Computed values

| Compound | Symmetry | System | Method | Remark | Work function [eV] | measured |
|---|---|---|---|---|---|---|
| CdSnS3 | R3m | sheet, 1 layer | PBE+D3(BJ) | doubtful | 6.6 | - |
| Nb2C | P-3m1 | (11-20) surface, 12.5 Å film | DFT (PBE) | - | 3.4 | - |
| ZrTaC2 | R-3m | (10-10) surface, 5.6 Å film | DFT (PBEsol) | - | 4.1 | - |
| orthorhombic PdSi | - | (010) face, film thickness 8.7 Å | DFT (PBEsol) | - | 4.8 | - |
| Si3C | - | film, in (11-20) orientation,, approximately 8 Å thick, with Sn on the outermost Si sites | DFT-LDA | - | 4.3 | - |
| α-Pt2Si | - | (100) face, film thickness 7.9 Å | DFT (PBEsol) | - | 5.3 | Pt2Si (I4/mmm): work function = 5.6 eV (approximate mid-value of reported values) |
| TiCo | Pm-3m | (110) surface, 6.2 Å film | DFT (r2SCAN) | doubtful | 4.2 | - |
| ordered NiGe0.5Si0.5 | P21/m | (001) face, film thickness 17.0 Å | DFT (PBEsol) | - | 4.5 | - |